When the aluminum interstitial in zincblende CdS (F-43m) (best-case growth conditions for incorporation, μ_Al = -0.84 eV with the elemental standard state as zero) is calculated with r²SCAN with HSE06 band edges (remark: a lower state may be missing; the guest may have taken a host atom's site; not checked against measurements), the defect formation energy at the valence band maximum (q = +1) is 0.89 eV.

We ran r²SCAN+rVV10 with HSE06 band edges on molybdenum-site magnesium in 3R-MoS<sub>2</sub> (R3m) (growth conditions chosen to minimise the dopant's formation energy, chemical potentials of -3.38 eV (Mg) and -2.94 eV (Mo) referenced to the elements) (remark: an unsure finite-size correction; not checked against measurements) and found that its defect formation energy at the valence band maximum (q = -3) is 6.57 eV and its defect formation energy at the valence band maximum (q = -4) is 8.40 eV.

When molybdenum-site tin in 2H-MoSe<sub>2</sub> (growth conditions chosen to minimise the dopant's formation energy, chemical potentials of -0.58 eV (Sn) and -1.52 eV (Mo) referenced to the elements) is calculated with r²SCAN+rVV10 with HSE06 band edges (remark: not checked against measurements), the defect formation energy at the valence band maximum (q = +1) is 3.22 eV, the defect formation energy at the valence band maximum (q = 0) is 3.34 eV, the defect formation energy at the valence band maximum (q = -1) is 3.89 eV, the defect formation energy at the valence band maximum (q = -2) is 4.84 eV and the defect formation energy with E<sub>F</sub> halfway between the VBM and CBM is 3.19 eV.

We ran r²SCAN+rVV10 with HSE06 band edges + a hydrogenic model with r²SCAN's band mass on Sc on Ge's site in α-GeTe (R3m) (in the growth that favours it most, with chemical potentials relative to the elements of -3.48 eV for Sc and 0 eV for Ge) (remark: not checked against measurements) and found that its defect formation energy at the valence band maximum (q = 0) is 1.26 eV.

When the tantalum interstitial in InAs (best-case growth conditions for incorporation, μ_Ta = -0.6 eV with the elemental standard state as zero) is calculated with r²SCAN+rVV10 with HSE06 band edges + a hydrogenic model with r²SCAN's band mass (remark: a lower state may be missing; not checked against measurements), the defect formation energy at the valence band maximum (q = +2) is 3.31 eV, the defect formation energy at the valence band maximum (q = +1) is 3.72 eV and the defect formation energy at the valence band maximum (q = 0) is 4.15 eV.

When the boron interstitial in ordered Ga<sub>0.125</sub>Al<sub>0.875</sub>N (Cm) (ordered alloy, at the chemical-potential limit that minimizes the defect formation energy, μ_B = -1.45 eV referenced to the element) is calculated with r²SCAN with HSE06 band edges (remark: a lower state may be missing; not checked against measurements), the defect formation energy at the valence band maximum (q = +2) is 1.09 eV, the defect formation energy at the valence band maximum (q = +1) is 4.02 eV, the defect formation energy at the valence band maximum (q = 0) is 7.54 eV, the defect formation energy at the valence band maximum (q = -1) is 11.62 eV, the defect formation energy at the valence band maximum (q = -2) is 16.93 eV and the defect formation energy with E<sub>F</sub> halfway between the VBM and CBM is 6.32 eV.

We ran r²SCAN with HSE06 band edges on the arsenic interstitial in polar orthorhombic HfO<sub>2</sub> (Pca2<sub>1</sub>) (best-case growth conditions for incorporation, μ_As = 0 eV with the elemental standard state as zero) (remark: a lower state may be missing; the guest may have taken a host atom's site; not checked against measurements) and found that its defect formation energy at the valence band maximum (q = -3) is 19.38 eV.

When the hydrogen interstitial in Si<sub>2</sub>CN<sub>4</sub> (Aea2) (best-case growth conditions for incorporation, μ_H = -0.71 eV with the elemental standard state as zero) is calculated with r²SCAN with HSE06 band edges (remark: a lower state may be missing; not checked against measurements), the defect formation energy at the valence band maximum (q = +1) is -0.95 eV, the defect formation energy at the valence band maximum (q = -1) is 4.61 eV and the defect formation energy with E<sub>F</sub> halfway between the VBM and CBM is 1.72 eV.

We ran HSE06 hybrid DFT on Rh on W's site in 2H-WS2 (P63/mmc) (with the pure elements as reservoirs) (remark: a lower state may be missing; a hybrid suits this metal reservoir poorly; not checked against measurements) and found that its defect formation energy at the valence band maximum (q = -2) is 5.93 eV.

When silicon-site iron in zincblende Ge<sub>0.5</sub>Si<sub>0.5</sub> (growth conditions chosen to minimise the dopant's formation energy, chemical potentials of -0.84 eV (Fe) and 0 eV (Si) referenced to the elements) is calculated with r²SCAN with HSE06 band edges (remark: not checked against measurements), the defect formation energy at the valence band maximum (q = 0) is 3.00 eV, the defect formation energy at the valence band maximum (q = -1) is 3.68 eV, the defect formation energy at the valence band maximum (q = -2) is 4.62 eV, the defect formation energy at the valence band maximum (q = -3) is 6.70 eV and the defect formation energy with E<sub>F</sub> halfway between the VBM and CBM is 3.00 eV.

When P on N's site in wurtzite InN (P63mc) (with chemical potentials relative to the elements of -1.29 eV for P and -0.2 eV for N) is calculated with r²SCAN with HSE06 band edges (remark: an unsure finite-size correction; not checked against measurements), the defect formation energy at the valence band maximum (q = +2) is 2.05 eV, the defect formation energy at the valence band maximum (q = 0) is 1.69 eV and the defect formation energy with E<sub>F</sub> halfway between the VBM and CBM is 1.69 eV.

We ran r²SCAN+rVV10 with HSE06 band edges on the aluminum interstitial in GaSb (best-case growth conditions for incorporation, μ_Al = -0.06 eV with the elemental standard state as zero) (remark: an unsure finite-size correction; a lower state may be missing; not checked against measurements) and found that its defect formation energy at the valence band maximum (q = +1) is 1.88 eV and its defect formation energy with E<sub>F</sub> halfway between the VBM and CBM is 2.32 eV.

We ran r²SCAN+rVV10 with HSE06 band edges on cadmium-site gold in CdTe (μ_Au = 0 eV and μ_Cd = 0 eV, referenced to the elements) (remark: not checked against measurements) and found that its defect formation energy at the valence band maximum (q = -1) is 2.44 eV and its defect formation energy with E<sub>F</sub> halfway between the VBM and CBM is 1.65 eV.

We ran r²SCAN with HSE06 band edges on the chlorine interstitial in hafnon (HfSiO<sub>4</sub>) (best-case growth conditions for incorporation, μ_Cl = -1.2 eV with the elemental standard state as zero) (remark: a lower state may be missing; an unsure finite-size correction; not checked against measurements) and found that its defect formation energy at the valence band maximum (q = +5) is 1.51 eV and its defect formation energy at the valence band maximum (q = +4) is 1.33 eV.

We ran r²SCAN with HSE06 band edges on Ga on Pb's site in Pb2ZrTiO6 (R3m) (on the 3a site with 9 O neighbours at a mean 2.77 Å, in the growth that favours it most, with chemical potentials relative to the elements of -1.48 eV for Ga and 0 eV for Pb) (remark: not checked against measurements) and found that its defect formation energy at the valence band maximum (q = +1) is 0.00 eV, its defect formation energy at the valence band maximum (q = 0) is 2.38 eV, its defect formation energy at the valence band maximum (q = -1) is 4.59 eV and its defect formation energy with E<sub>F</sub> halfway between the VBM and CBM is 1.94 eV.

We ran r²SCAN with HSE06 band edges on Ca on In's site in ZnInGaO4 (R3m) (in the growth that favours it most, with chemical potentials relative to the elements of -5.47 eV for Ca and -2.98 eV for In) (remark: not checked against measurements) and found that its defect formation energy at the valence band maximum (q = +1) is 2.46 eV, its defect formation energy at the valence band maximum (q = -1) is 2.69 eV and its defect formation energy with E<sub>F</sub> halfway between the VBM and CBM is 1.18 eV.

We ran r²SCAN with HSE06 band edges on carbon-site erbium in 4H-SiC (site 2a, CN = 4 (Si), d<sub>avg</sub> = 1.89 Å, Δμ(Er) = 0 eV, Δμ(C) = 0 eV vs. the elements) (remark: not converged with the cell's size; the guest's 4f shell is frozen; not checked against measurements) and found that its defect formation energy at the valence band maximum (q = +2) is 5.98 eV, its defect formation energy at the valence band maximum (q = +1) is 8.06 eV, its defect formation energy at the valence band maximum (q = 0) is 10.71 eV, its defect formation energy at the valence band maximum (q = -1) is 13.29 eV and its defect formation energy with E<sub>F</sub> halfway between the VBM and CBM is 9.12 eV.

When selenium-site bromine in ZnSe (growth conditions chosen to minimise the dopant's formation energy, chemical potentials of -1.57 eV (Br) and -1.7 eV (Se) referenced to the elements) is calculated with r²SCAN with HSE06 band edges + a hydrogenic model with r²SCAN's band mass (remark: not checked against measurements), the defect formation energy at the valence band maximum (q = 0) is 1.34 eV.

When the chromium interstitial in B-Ta<sub>2</sub>O<sub>5</sub> (Δμ<sub>i</sub> = 0 for all elements, relative to the elemental phases) is calculated with HSE06 hybrid DFT (remark: a lower state may be missing; an unsure finite-size correction; a hybrid suits this metal reservoir poorly; not checked against measurements), the defect formation energy at the valence band maximum (q = +6) is -12.89 eV.

When arsenic-site sodium in monoclinic As<sub>2</sub>Te<sub>3</sub> (4i Wyckoff site, 3 Te neighbours, mean distance 2.66 Å, most favourable growth conditions, Δμ_Na = -1.83 eV and Δμ_As = 0 eV relative to the elemental phases) is calculated with r²SCAN+rVV10 with HSE06 band edges (remark: a lower state may be missing; not converged with the cell's size; the defect may not keep this charge in a larger cell; not checked against measurements), the defect formation energy at the valence band maximum (q = +1) is 1.12 eV.

We ran r²SCAN with HSE06 band edges on silicon-site lead in sinoite (Si<sub>2</sub>ON<sub>2</sub>) (growth conditions chosen to minimise the dopant's formation energy, chemical potentials of 0 eV (Pb) and -1.69 eV (Si) referenced to the elements) (remark: not converged with the cell's size; an unsure finite-size correction; not checked against measurements) and found that its defect formation energy at the valence band maximum (q = -3) is 19.74 eV and its defect formation energy at the valence band maximum (q = -4) is 26.05 eV.

We ran r²SCAN with HSE06 band edges on Ag on Sc's site in ScAl7N8 (Cm) (an ordered alloy, in the growth that favours it most, with chemical potentials relative to the elements of 0 eV for Ag and -3.33 eV for Sc) (remark: the host itself is unstable; the chemical potentials are unsure; not checked against measurements) and found that its defect formation energy at the valence band maximum (q = +2) is 2.98 eV, its defect formation energy at the valence band maximum (q = +1) is 3.29 eV, its defect formation energy at the valence band maximum (q = 0) is 4.83 eV and its defect formation energy at the valence band maximum (q = -2) is 9.90 eV.

When tin-site lanthanum in alpha-SnO (P4/nmm) (growth conditions chosen to minimise the dopant's formation energy, chemical potentials of -5.58 eV (La) and 0 eV (Sn) referenced to the elements) is calculated with r²SCAN+rVV10 with HSE06 band edges + a hydrogenic model with r²SCAN's band mass (remark: an unsure finite-size correction; not checked against measurements), the defect formation energy at the valence band maximum (q = 0) is 1.83 eV.

When interstitial F in C (Fd-3m) (with the pure elements as reservoirs) is calculated with HSE06 hybrid DFT (remark: a lower state may be missing; not converged with the cell's size; not checked against measurements), the defect formation energy at the valence band maximum (q = -1) is 16.46 eV.